Task: estimate the r2SCAN result for NbTaK₂O₆ in Imm2, orthorhombic (+1% biaxial strain in the (010) plane).
Answer: computed direct gap E_g,dir 2.654 eV

Q: What does SOGGA give for Ru₄VSc₃ in P4/mmm, tetragonal?
A: The computed energy gap is 0.00 eV.

Q: What does r2SCAN give for HfZrSi in P4/nmm?
A: The lowest ω_opt(Γ) (< 0 if imaginary) is 97.30 cm^-1.

Q: What does AM05 give for ZnHfN2 in I41/amd?
A: The hole effective mass (harmonic mean over directions) is 0.567 m_0.

Task: estimate the PBEsol result for ScInCu₂O₄ in C2/m, monoclinic.
Answer: Hill-averaged shear modulus G_H 38.76 GPa, polycrystalline Young's modulus (Hill) 106.4 GPa, Voigt-Reuss-Hill Poisson ratio ν_VRH 0.373, polycrystalline longitudinal elastic wave velocity v_l 5.880 km/s and transverse sound velocity v_t of the polycrystalline aggregate 2.650 km/s

Q: What does EV93 give for AuBa₂N in R3̄m, rhombohedral (remark: doubtful)?
A: The hole effective mass (harmonic mean over directions) is 0.566 m_0.

Task: estimate the r2SCANh result for BaB₂TiO₆ in R3̄, rhombohedral (on the lattice of BaB2HfO6).
Answer: computed energy gap 3.53 eV

Q: What does r2SCAN+rVV10 give for Ag₅Rh in P4/mmm, tetragonal?
A: The electronic DOS in a window of about ±0.2 eV centered on the Fermi energy is 0.555 states/eV per atom, the spin polarization around the Fermi energy is -41.55 % and the largest atomic spin magnetic moment is 0.819 μ_B.